DFT results

optB88-vdW//rev-vdW-DF2 predicts that the reaction Ru(C6H6)(chd)* → Ru(cyclo[CH2CHCHCHCHCH])(C6H6)* + H* on Ru(0001) precovered with 3.8 NH per nm² (1.59 nm² cell, chd: 1,3-cyclohexadiene) (remark: the same calculation in rev-vdW-DF2 missed its lab check on clean surfaces' barriers) has an activation barrier from the adsorbed reactant of 1.03 eV and an energy of the transition state less that on the clean surface, both relative to the gas of 0.49 eV.